DFT results

We ran DFT (r2SCAN) on a Zn atom (bonded to 5 O; 3.06 Å from the defect) at interstitial H (charge -1; as a hydroxyl; nearest metals Zn at 2.3 Å, Zn at 2.4 Å, Ga at 3.0 Å, In at 3.0 Å and Zn at 3.0 Å) in InGaZnO4 (amorphous, low density, 5.53 g/cm³) (remark: not checked against measurements; a learned potential made the glass; metals trap two of the electrons, and in HSE06 such forms are almost never as stable as charge +1; includes a lasting rearrangement of the glass; without the cell's charged background, about 0.2 eV higher per unit of positive charge; with the core hole its sign may differ) and found that its Zn 1s binding energy shift in the initial-state approximation, relative to the Zn mean in the pristine film is -0.32 eV and its change in the atom's initial-state Zn 1s binding energy on introducing the defect is -0.02 eV. When Li interstitial at the (0001) I1 stacking fault in aluminum nitride (AlN) (P6_3mc) (charge +1) is calculated with PBEsol on r²SCAN geometries (remark: not checked against measurements), the minimum segregation energy over sites in the planar fault, for the side of the polar fault on which the defect has the lower energy, negative if bound to the fault is -0.203 eV. We ran PBEsol ΔSCF on r²SCAN+rVV10 geometries on a surface Ru atom (bonded to 9 Ru, and to N of the adsorbate; 0.1 Å above the adsorbate-free surface's top heavy atom; one of 2 alike) beside intact adsorbed SiMe2(NMe2)2 on clean Ru(0001) surface (coverage 0.99 per nm²) (remark: its lab check passed, but had no case like this) and found that its Ru 3d5/2 core-level binding energy (CLBE, Fermi-level reference, aligned to one measured peak) is 279.81 eV and its Ru 3d5/2 binding energy shift relative to the substrate peak is -0.18 eV. When the Σ3 (112) symmetric tilt grain boundary about the [1-10] axis in CsCl-type NiAl, with S substituting for Al (4.98 solute atoms per nm²) is calculated with r²SCAN + Landauer transport (remark: this method missed its lab check on pure metals' clean boundaries; the solute changed the boundary's structure; may not be converged), the additional specific resistance due to the solute is 0.714 fΩ m², the area-normalized resistance is 1.00 fΩ m², the mean electron reflection probability is 51.2 % and the Landauer conductance per unit area is 0.5101 ×10¹⁵ S/m². When the reaction Hf* + 4 F* + SiBr4(g) → HfF3Br(g) + SiFBr3(g) at the added Hf atom (originally bonded to 6 F) on HfF4(100) with one added HfF4 unit (1.52 nm² cell) is calculated with RPBE//r²SCAN+rVV10 (remark: r2SCAN+rVV10 missed its lab check on which materials etch), the ΔE_overall per atom removed is -0.37 eV. We ran hybrid DFT (HSE06) on a substitutional indium dopant in diamond (carbon) (remark: not converged with the cell's size; not checked against measurements) and found that its emission linewidth at 300 K for electron capture by the 0 charge state is 0.34 eV. When aluminum at the silicon position in sinoite (disilicon dinitride oxide) (net spin 2 μB at charge +1 and 1 μB at charge 0) is calculated with DD-r²SCAN (remark: from an extrapolated curve; such barriers missed their lab check, and real ones can be far lower), the classical hole-capture energy barrier from the crossing of the configuration-coordinate curves, initial charge 0 is 0.01 eV and the ΔEb for h⁺ capture (Marcus), initial charge state 0 is 0.01 eV. When chromium at the silicon position in beta-silicon nitride (P6_3/m) (charge +1, spin 1/2, about Cs symmetry, nucleus: N with 2 Si at 1.76 to 1.77 Å and 1 Cr at 1.77 Å, 1.77 Å from the atom with the most spin, mean of 3 alike) is calculated with hybrid DFT (HSE06), the ¹⁴N Fermi contact hyperfine constant is -9.76 MHz, the nitrogen-14 anisotropic hyperfine parameter (A∥ − a)/2 is -3.58 MHz, the ¹⁴N NQCC is -0.53 MHz, the electric field gradient asymmetry parameter is 0.67, the site spin magnetisation (Voronoi-cell integration) is -0.072 electrons and the PAW-sphere s spin population of the atom is -0.005 electrons.